Rh$_4$Co (001) (C2/m, no. 12), film 5.6 angstroms in thickness / r2SCAN / work function: 4.8 eV
Mg$_{14}$YSc (P4/mmm, no. 123) / r2SCAN / density of states within about 0.4 eV of the Fermi level: 0.482 states/eV per atom